{"formula": "α-quartz SiO2", "case": "Br_O defect, best-case growth conditions for incorporation, μ_Br = -1.15 eV and μ_O = -4.53 eV with the elemental standard states as zero", "xc": "r²SCAN with HSE06 band edges", "remark": "not converged with the cell's size; not checked against measurements", "formation energy with Fermi level at valence band top (charge +1) [eV]": -2.03, "formation energy with Fermi level at valence band top (charge 0) [eV]": 3.38, "formation energy with Fermi level at valence band top (charge -1) [eV]": 8.87, "formation energy with Fermi level in mid gap [eV]": 1.87}
{"formula": "clean TiN(100) vs. a-SiO2 with 4.1 OH/nm²", "case": "initial uptake of bis(tert-butylimido)bis(dimethylamido)molybdenum after the inhibitor butanal (100 Pa; a layer with a one-molecule gap in each cell wherever it stays), precursor pressure of 10 Pa", "xc": "transition-state theory on rev-vdW-DF2//r²SCAN+rVV10 (no better than guessing on published processes)", "remark": "this method missed its lab check on sticking probabilities; first steps on ideal surfaces, not a film's selectivity; one patch of a glass that a learned potential made; the slab has a lower form; this approach missed its lab check on selectivity; uptake on SiO2 may be too high; uptake on TiN(100) is rough", "log10 of the uptake rate on TiN(100) over that on SiO2 (150 °C)": -33.5, "log10 of the uptake rate on TiN(100) over that on SiO2 (250 °C)": -29.8}
{"formula": "the gas-phase dissociative electron attachment e⁻ + GaCl(OMe) → GaCl⁻ + OCH3", "xc": "B2GP-PLYP-D3(BJ)//ωB97X-D3(BJ)", "remark": "not checked against measurements", "thermochemical threshold energy at 0 K [eV]": 1.36}
{"formula": "gaseous [(CuF)2]⁺", "case": "doublet, cation of: copper monofluoride dimer", "xc": "ωB97X-D3(BJ)", "least positive Hirshfeld charge on one Cu atom [e]": 0.73, "most positive Hirshfeld charge on one Cu atom [e]": 0.96, "least positive Hirshfeld charge on one F atom [e]": -0.36, "most positive Hirshfeld charge on one F atom [e]": -0.34, "lowest Hirshfeld spin population on one Cu atom": 0.00, "highest Hirshfeld spin population on one Cu atom": 0.84}
{"formula": "diamond cubic Si", "sg": "Fd-3m", "case": "interstitial vanadium (V, which isn't a vacancy), charge +2, spin 3/2, about Td symmetry, nucleus: Si with 4 Si at 2.36 to 2.42 Å and 1 V at 2.76 Å, 2.76 Å from the atom with the most spin, mean of 6 alike", "xc": "HSE06", "remark": "the isotropic part lacks core polarization", "principal ²⁹Si hyperfine value (smallest in size) [MHz]": 2.40, "principal ²⁹Si hyperfine value (middle in size) [MHz]": 3.21, "principal ²⁹Si hyperfine value (largest in size) [MHz]": -6.07}
{"formula": "an isolated pair of neutral Mn and Y atoms", "case": "lowest electronic state found, the interaction energy over the bare nuclei's repulsion", "xc": "scalar-relativistic r²SCAN", "remark": "not checked against measurements", "screening function (2 Å apart)": -5.9e-05, "screening function (2.2 Å apart)": -0.000112}
{"formula": "gas-phase electron–VO2 collision process yielding the VO⁺ fragment ion, a neutral O atom and 2 free electrons", "xc": "CCSD(T)//ωB97X-D3(BJ)", "remark": "not checked against measurements; some of this molecule's thresholds have a large triples correction", "thermochemical threshold energy at 0 K [eV]": 13.01}
{"formula": "otherwise H-covered GaN(0001)", "case": "reaction Al(CH3)3(g) + NH2* → NH(Al(CH3)2)* + CH4(g) (exchange with a surface group; the two bonds swap partners) at a surface Ga atom, H on three top atoms in four, a neighbouring Ga bears H, 1.05 nm² cell", "xc": "r²SCAN+rVV10", "remark": "not checked against measurements; other bonds change too; the surface rearranged as it relaxed", "activation barrier (from the start of the path) [eV]": 1.79, "transition-state energy (relative to the separated reactants) [eV]": -0.61, "reverse barrier (from the adsorbed products) [eV]": 1.41}
{"formula": "t-Hf0.5Zr0.5O2:Sc (P42/nmc) with 6.25% Sc on the cation sublattice and 1.56% charge-compensating V_O on the O sublattice", "case": "film constrained in plane to the (111) net of the polar phase, biaxially strained by -3%, own lowest-energy orientation, alloy modeled by one Hf15Zr15Sc2O63 SQS", "xc": "r²SCAN+rVV10", "remark": "this method missed its lab check; the tetragonal cell is distorted, and is tetragonal only on average", "mean static permittivity (at fixed strain)": 21.4, "static permittivity normal to the film (at fixed strain, with its fourfold axis at about 55° to the film's normal)": 18.1, "lowest principal static permittivity (at fixed strain)": 16.4, "middle principal static permittivity (at fixed strain)": 20.9, "highest principal static permittivity (at fixed strain)": 26.9}
{"formula": "cubic Sc2O3", "case": "Zn_i defect", "xc": "HSE06", "remark": "a lower state may be missing; a further charge may be stable; this method missed its lab check", "highest stable charge [e]": 2, "lowest stable charge [e]": -2}
{"formula": "cubic NiAl intermetallic", "sg": "No. 221", "case": "step along [011] on the Al-terminated (100) surface, for the Ni atom having 10 neighbors in a 2.98 Å radius, one-layer steps separated by 4.0 Å terraces on vicinal (2 -1 1), unreconstructed and stoichiometric, minimum-energy edge termination in PBEsol with chemical potentials halfway between their limits, edge atom with fewest neighbors is Al with 6", "xc": "PBEsol", "outward displacement from the bulk site (normal to the vicinal surface) [Å]": -0.01, "mean change in its bond lengths from the bulk [%]": -1.1, "centre of its occupied d states (relative to the Fermi level) [eV]": -2.44}
{"formula": "a-Ga-Zn-O (cation ratio Ga:Zn = 1:1)", "case": "O atom (neighbours Ga at 1.83 Å (which has 4 O), Ga at 1.85 Å (4 O), Zn at 1.99 Å (4 O); 2.5 Å from the defect) at interstitial H (charge -1; as H on metal; nearest metals Zn at 1.6 Å, Zn at 1.9 Å, Ga at 2.2 Å, Ga at 3.0 Å and Ga at 3.1 Å)", "xc": "r2SCAN", "remark": "not checked against measurements; a learned potential made the glass; usually not the lowest form at this charge; without the cell's charged background, about 0.2 eV higher per unit of positive charge; with the core hole its sign may differ", "initial-state O 1s binding-energy shift (relative to its element's mean in the defect-free film) [eV]": -0.20, "initial-state O 1s binding-energy shift (relative to the same atom without the defect) [eV]": -1.02}
{"formula": "a-C:H with 36 at.% H (modeled as C96H54)", "case": "one H2 molecule, solute at rest in its lowest-energy site in one amorphous cell, centred 2.58 Å from the nearest atom of the solute-free host, minimum solute–host separation r(H–H) = 2.43 Å", "xc": "r²SCAN+rVV10", "remark": "the glass is a bond-switching model", "harmonic wavenumber of the guest with the glass held still (highest mode) [cm-1]": 4300, "harmonic wavenumber of the guest with the glass held still (2nd highest mode) [cm-1]": 270, "harmonic wavenumber of the guest with the glass held still (3rd highest mode) [cm-1]": 220, "harmonic wavenumber of the guest with the glass held still (4th highest mode) [cm-1]": 200, "harmonic wavenumber of the guest with the glass held still (5th highest mode) [cm-1]": 150}
{"formula": "the reaction COH* → CO* + H* on Al-terminated γ-TiAl(110)", "xc": "rev-vdW-DF2", "O-H distance in the transition state (breaking bond) [Å]": 1.32, "magnitude of the transition state's imaginary frequency (rigid slab) [cm-1]": 1422, "net Bader charge on the adsorbate in the transition state [e]": -2.27, "zero-point correction to the forward barrier [eV]": -0.19}
{"formula": "gas-phase reaction W(NtBu)2(NMe2)2 + HF → W(NtBu)2F(NMe2) + HNMe2", "xc": "transition-state theory on r²SCAN-D4//PBE0-D3(BJ)", "remark": "not checked against measurements; the reactants first form a complex; the barrier from the reactants' complex may be much higher", "log10 of the rate per molecule in s⁻¹ under 100 Pa of the co-reactant (200 °C)": 5.6, "log10 of the rate per molecule in s⁻¹ under 100 Pa of the co-reactant (300 °C)": 4.9, "log10 of the rate per molecule in s⁻¹ under 100 Pa of the co-reactant (400 °C)": 4.5}
{"formula": "HfO2 (amorphous)", "case": "reaction Hf-O + H2O → Hf-OH + H-O of one molecule with one Hf-O bond, for cleavage of one 1.92 Å bond chosen for its low transition- and final-state energies, with attack on Hf bound to 7 O and the leaving O bridging 2 Hf at 113°", "xc": "r²SCAN on r²SCAN+rVV10 geometries", "remark": "the same calculation in r2SCAN+rVV10 missed its lab check on reaction energies; a learned potential made the glass; other bonds change too; the search is unsure in glasses with a metal; the attacked bond doesn't fully break", "reaction energy (from the free gas and the empty glass, negative if favourable) [eV]": -1.12}
{"formula": "wurtzite AlN co-doped with Ca (16.7% of cation sites) and Si (16.7% of cation sites)", "case": "(0001) film, biaxial strain ε = -3%, one quasi-random cation arrangement in an Al32Ca8Si8N48 cell", "xc": "r²SCAN+rVV10", "mean Born effective charge of Al (perpendicular to c) [e]": 2.57, "mean Born effective charge of Al (along c) [e]": 2.70, "mean Born effective charge of Ca (perpendicular to c) [e]": 2.23, "mean Born effective charge of Ca (along c) [e]": 2.21, "mean Born effective charge of Si (perpendicular to c) [e]": 3.09, "mean Born effective charge of Si (along c) [e]": 3.21}
{"formula": "cyclo[C(C)CHCHC(CC)CHCH](ads) → CHCHC(CC)CHCHCC(ads) on Ru(0001)", "xc": "harmonic transition-state theory on r²SCAN+rVV10//rev-vdW-DF2", "remark": "the same calculation in rev-vdW-DF2 missed its lab check on barriers", "log10 of the forward rate constant in s⁻¹ (200 °C)": 0.8, "log10 of the forward rate constant in s⁻¹ (300 °C)": 3.0, "log10 of the forward rate constant in s⁻¹ (400 °C)": 4.6, "log10 of the backward rate constant in s⁻¹ (300 °C)": 6.4}
{"formula": "H elimination from cyclo[CH2CH2CHCHCH2CHCHCH]* to give cyclo[CH2CHCHCHCH2CHCHCH]* + H* on the Si-terminated (011) face of PtSi (b < a < c)", "xc": "RPBE//rev-vdW-DF2", "remark": "not checked against measurements; the surface itself rearranges", "reaction energy (each species adsorbed separately) [eV]": -0.41}
{"formula": "*CF2O → *CF2 + *O over Mo(110)", "xc": "harmonic transition-state theory on rev-vdW-DF2", "remark": "this method missed its lab check on barriers", "log10 of the forward rate constant in s⁻¹ (200 °C)": 11.8, "log10 of the forward rate constant in s⁻¹ (300 °C)": 12.0, "log10 of the forward rate constant in s⁻¹ (400 °C)": 12.2, "log10 of the backward rate constant in s⁻¹ (300 °C, per site at unit coverages)": 2.4, "log10 of the reaction probability per collision from the gas (300 °C)": 0.0}
{"formula": "O interstitial in amorphous In-Ga-Zn-O (In:Ga:Zn = 1:1:2)", "case": "site forming a peroxide in charge state 0, one O bonded to Ga (1.96 Å) and Zn (2.06 Å), the other to Ga (1.88 Å) and Zn (1.93 Å)", "xc": "r2SCAN", "remark": "a learned potential made the glass; not checked against measurements, and a related check on crystals missed; a single hole may be bound too weakly; one site in one model", "transition level below conduction band (-1/-2) [eV]": 0.84, "transition level above valence band (-1/-2) [eV]": 0.48}
{"formula": "bare Ru(0001) surface relative to amorphous TiO2 with 4.1 OH nm⁻²", "case": "initial uptake of RuO4 with no inhibitor, precursor pressure of 10 Pa", "xc": "transition-state theory on rev-vdW-DF2//r²SCAN+rVV10 (no better than guessing on published processes)", "remark": "this method missed its lab check on sticking probabilities; first steps on ideal surfaces, not a film's selectivity; one patch of a glass that a learned potential made; the limits are for a further step that takes 1 s or no time; this approach missed its lab check on selectivity; uptake on Ru(0001) may be too high", "lower limit of log10 of the uptake rate on Ru(0001) over that on TiO2 (150 °C)": 13.4, "lower limit of log10 of the uptake rate on Ru(0001) over that on TiO2 (250 °C)": 11.8, "lower limit of log10 of the uptake rate on Ru(0001) over that on TiO2 (350 °C)": 10.6, "upper limit of log10 of the uptake rate on Ru(0001) over that on TiO2 (150 °C)": 22.3, "upper limit of log10 of the uptake rate on Ru(0001) over that on TiO2 (250 °C)": 21.5, "upper limit of log10 of the uptake rate on Ru(0001) over that on TiO2 (350 °C)": 20.9}
{"formula": "amorphous In2O3", "case": "O atom (neighbours In at 2.12 Å (which has 5 O), In at 2.15 Å (5 O), In at 2.24 Å (4 O), In at 2.43 Å (5 O); 2.59 Å from the defect) at interstitial H (charge -1; as H on metal; nearest metals In at 1.9 Å, In at 1.9 Å, In at 2.6 Å, In at 2.6 Å and In at 3.8 Å)", "xc": "r2SCAN", "remark": "such values missed their lab check; a learned potential made the glass; usually not the lowest form at this charge", "quadrupole coupling C_Q of ¹⁷O [MHz]": 2.00, "field-gradient asymmetry η": 0.73}
{"formula": "gas-phase reaction Zn(GeH3)Cl → ZnCl + GeH3", "xc": "a collision-limit estimate on PBE0-D3(BJ)", "remark": "not checked against measurements", "log10 of an upper bound on the high-pressure rate constant in s⁻¹ (200 °C)": -13.3, "log10 of an upper bound on the high-pressure rate constant in s⁻¹ (300 °C)": -7.9, "log10 of an upper bound on the high-pressure rate constant in s⁻¹ (400 °C)": -4.1}
{"formula": "Ga adatom on free-standing 1H-WSe2 monolayer with a W monovacancy", "xc": "r²SCAN+rVV10", "remark": "this method missed its lab check", "binding energy (at its deepest site, against the free atom, positive if bound) [eV]": 4.96, "energy relative to bulk Ga (at its deepest site) [eV]": -1.93, "energy relative to an adatom on the pristine sheet (at its deepest site) [eV]": -4.11}
{"formula": "zinc blende GeSi", "case": "Cd_Si defect", "xc": "DD-RSH-CAM", "remark": "a charge may not be stable", "transition level above valence band (-1/-2) [eV]": 0.76, "transition level below conduction band (-1/-2) [eV]": 0.25}
{"formula": "Pbcn-phase HfO2 supercell with substitutional doping of 6.25 La per 100 cations and 3.12 F per 100 anions", "case": "no applied stress, one SQS realization with cell contents Hf30La2O62F2", "xc": "PBEsol", "remark": "not checked against measurements", "energy relative to the polar Pca21 phase [meV per formula unit]": 55.5}
{"formula": "F_i in low-density a-InGaZnO4 (ρ = 4.75 g/cm³)", "case": "fluoride site in the -1 state, F bound to 2 In (2.16, 2.24 Å), E_F at the CB edge, ref. ½F2", "xc": "HSE06", "remark": "a learned potential made the glass; not checked against measurements; one site in one model", "formation energy (charge -1) [eV]": -3.35}
{"formula": "wurtzite ZnO", "sg": "P63mc", "case": "vacancy of O next to a vacancy of O, net spin 1 μB at charge +1 and 0 μB at charge 0", "xc": "HSE06", "remark": "one charge is never the lowest (negative U); the pair isn't bound at some charges; such barriers missed their lab check, and real ones can be far lower", "classical capture barrier from the configuration-coordinate curves (electron capture at charge +1) [eV]": 0.00, "Marcus capture barrier (electron capture at charge +1) [eV]": 0.00, "classical capture barrier from the configuration-coordinate curves (hole capture at charge 0) [eV]": 0.28, "Marcus capture barrier (hole capture at charge 0) [eV]": 0.09}
{"formula": "a-Ga2O3", "case": "Ga atom (bonded to 4 O; 2.84 Å from the defect) at an O vacancy holding one H (charge -1; as H on metal; the missing O was bonded to 3 Ga; nearest metals Ga at 1.1 Å, Ga at 1.6 Å, Ga at 2.5 Å, Ga at 3.1 Å and Ga at 3.4 Å)", "xc": "r2SCAN", "remark": "such values missed their lab check; a learned potential made the glass; metals trap two of the electrons, and in HSE06 such forms are almost never as stable as charge +1", "quadrupole coupling C_Q of ⁷¹Ga [MHz]": -19.7, "field-gradient asymmetry η": 0.11}
{"formula": "Mo on Ir(100) in pseudomorphic registry", "case": "coverage of 1 monolayer", "xc": "r²SCAN+rVV10", "work function [eV]": 4.95, "shortest distance from the first layer to substrate Ir [Å]": 2.70, "Bader charge per atom of the first layer [e]": 0.41, "magnitude of the top layer's Hirshfeld spin moment per atom [μB]": 0.00, "top layer's d-band centre relative to the Fermi level [eV]": -0.26}
{"formula": "aqueous conversion of [Ta(O2)(OH)4(H2O)]⁻ (distorted pentagonal bipyramidal, singlet, ligand bound by 2 O) to [TaO(O2)(OH)2(H2O)]⁻ (octahedral, singlet, ligand bound by 2 O)", "case": "balanced by liquid water; ligand, in any protonation state: peroxide", "xc": "ωB97M-V/SMD//B3LYP-D4 with no outer waters", "remark": "not checked against measurements", "standard Gibbs energy change at 25 °C [kJ/mol]": 10.4}